DFT results

optB88-vdW on rev-vdW-DF2 geometries gives an ordered monolayer of the thiol C12H26S (R-SH → RS* + ½ H2, R = dodecyl) on bare Ti(0001) surface (packing density 4.49 molecules/nm², 1 per supercell) (remark: not checked against measurements; r2SCAN+rVV10's magnetism here may be an artefact; noisy by about 0.05 eV) a Φ$_{bare}$ of 4.58 eV. optB88-vdW on rev-vdW-DF2 geometries predicts that an ordered monolayer of the alcohol C12H26O (R-OH → RO* + ½ H2, R = dodecyl) on bare Ag(111) surface (packing density 5.56 molecules/nm², 2 per supercell) (remark: not checked against measurements; noisy by about 0.05 eV) has a Φ$_{bare}$ of 4.79 eV. optB88-vdW on rev-vdW-DF2 geometries predicts that an ordered monolayer of the phosphonic acid C11H25O4P (R-PO(OH)2 → RPO3H* + ½ H2, R = 11-hydroxyundecyl) on bare TiN(100) (3.2 molecules per nm², 2 per cell) (remark: not checked against measurements; noisy by about 0.05 eV) has a Φ$_{bare}$ of 3.19 eV. BEEF-vdW on rev-vdW-DF2 geometries gives an ordered monolayer of the carboxylic acid C13H26O2 (R-COOH → RCOO* + ½ H2, R = dodecyl) on bare Al(111) (3.63 molecules per nm², 1 per cell) (remark: not checked against measurements) a Φ$_{bare}$ of 4.29 eV. optB88-vdW on rev-vdW-DF2 geometries gives an ordered monolayer of the carboxylic acid C5H10O2 (R-COOH → RCOO* + ½ H2, R = butyl) on bare CoSi2(111), ending in a Si-Co-Si trilayer (packing density 4.1 molecules/nm², 2 per supercell) (remark: not checked against measurements; noisy by about 0.05 eV) a Φ$_{bare}$ of 5.31 eV. BEEF-vdW on rev-vdW-DF2 geometries predicts that an ordered monolayer of the carboxylic acid C13H10O2 (R-COOH → RCOO* + ½ H2, R = biphenyl-4-yl) on bare Ta(110) surface (packing density 5.21 molecules/nm², 2 per supercell) (remark: not checked against measurements) has a Φ$_{bare}$ of 5.01 eV. r2SCAN+rVV10 on rev-vdW-DF2 geometries gives an ordered monolayer of the thiol C12H26S (R-SH → RS* + H*, R = dodecyl, H* on a surface anion) on clean RuO$_2$(110) surface (packing density 5.1 molecules/nm², 2 per supercell) (remark: not checked against measurements; r2SCAN+rVV10's magnetism here may be an artefact) a Φ$_{bare}$ of 5.60 eV. r2SCAN+rVV10 on rev-vdW-DF2 geometries predicts that an ordered monolayer of the carboxylic acid C19H38O2 (R-COOH → RCOO* + ½ H2, R = octadecyl) on unpassivated tetragonal W$_2$N(001) slab with the β-Mo$_2$N structure (packing density 3.64 molecules/nm², 2 per supercell) (remark: not checked against measurements) has a Φ$_{bare}$ of 3.92 eV.